DFT results

aqueous-phase [Ge(C2O4)(H2O)], distorted trigonal pyramidal, singlet, ligand bound by 2 carboxyl O; ligand, in any protonation state: oxalate by ωB97M-V/SMD//B3LYP-D4 with no outer waters -> IAO charge on Ge 1.02 e, q_IAO(ox) -1.27 e, net IAO charge on the coordinated water molecule 0.25 e, max q_IAO(H) 0.453 e